Simulation summary

Calculations on the (100) surface of Ni12Zn4N3 (Im-3m) with the study of adsorption in HSE06+D4 (starting from r²SCAN's structures) yield a HSE06-D4 E_ad of O of -0.19 eV. Calculations on monoclinic AgAuSe (11-1) (C2/m) with the study of adsorption in HSE06+D4 (starting from r²SCAN's structures) yield a HSE06-D4 E_ad of O of 2.53 eV, a HSE06-D4 E_ad of S of 0.22 eV and a HSE06+D4 adsorption energy difference (O minus S) of 2.31 eV. With the study of adsorption in HSE06+D4 (starting from r²SCAN+rVV10's structures), we obtain for the (110) surface of Ba4ZrAs4 (P42/nmc) a HSE06-D4 E_ad of O of 0.13 eV, a HSE06-D4 E_ad of S of -0.95 eV and a HSE06+D4 adsorption energy difference (O minus S) of 1.08 eV. With the study of adsorption in HSE06+D4 (starting from r²SCAN+rVV10's structures), we obtain for tetragonal HgCd3Te4 (102) (I-42m) a HSE06-D4 E_ad of O of 2.24 eV, a HSE06-D4 E_ad of S of 0.65 eV and a HSE06+D4 adsorption energy difference (O minus S) of 1.59 eV. Calculations on chalcopyrite BeSiAs2 (110) with the study of adsorption in HSE06+D4 (starting from r²SCAN's structures) yield a HSE06-D4 E_ad of O of -0.04 eV, a HSE06-D4 E_ad of S of -0.38 eV and a HSE06+D4 adsorption energy difference (O minus S) of 0.34 eV. With the study of adsorption in HSE06+D4 (starting from r²SCAN+rVV10's structures), we obtain for monoclinic Ag2CdSnSe2S2 (11-1) (P2/m) a HSE06-D4 E_ad of O of 1.77 eV, a HSE06-D4 E_ad of S of 0.34 eV and a HSE06+D4 adsorption energy difference (O minus S) of 1.43 eV. With the study of adsorption in HSE06+D4 (starting from r²SCAN's structures), we obtain for trigonal NaNb9C6Se6 (0001) (P-31m) a HSE06-D4 E_ad of O of 2.09 eV. Calculations on rhombohedral Li6CuAl2 (11-20) (R-3m) with the study of adsorption in HSE06+D4 (starting from r²SCAN's structures) yield a HSE06-D4 E_ad of O of -1.99 eV.